Computed values

compound  system  functional  remark  bond dissociation energy (BDE) at 0 K [eV]
cleavage of the SiCl₃CHSiCl₃–H bond in gas-phase CH₂(SiCl₃)₂  parent molecule: bis(trichlorosilyl)methane  ωB97M-V//ωB97X-D3(BJ)  not checked against measurements  4.29
cleavage of the YI–I bond in gas-phase YI₂  -  r²SCAN-D4//ωB97X-D3(BJ)  not checked against measurements  4.01
cleavage of the RhI–I bond in gas-phase RhI₂  -  r²SCAN-D4//ωB97X-D3(BJ)  not checked against measurements; a ground state's spin is unsure  2.38
cleavage of the Si(NCO)–H bond in gas-phase SiH(NCO)  -  B2GP-PLYP-D3(BJ)//ωB97X-D3(BJ)  not checked against measurements  3.02